Simulation summary

Ta2Pt9Al (space group P4/mmm), neutral Ta vacancy, 24-atom cell, from the pure elements / DFT-PBEsol / formation enthalpy 1.9 eV